Ca6HfSe5S3 (Fmm2) / LDA / volume: 24.4 Å³ per atom